Computed values

Formula; System; Method; Remark; Reaction threshold energy from thermochemistry at 0 K [eV]
gas-phase dissociative ionization e⁻ + TeH(NEt2) → TeH⁺ + NEt2 + 2 e⁻; -; CCSD(T)//ωB97X-D3(BJ); not checked against measurements; 10.67
gas-phase channel e⁻ + SiCl₂·C5H5N → SiCl₂ + C5H5N•⁺ + 2 e⁻; py: pyridine; CCSD(T)//ωB97X-D3(BJ); not checked against measurements; 10.22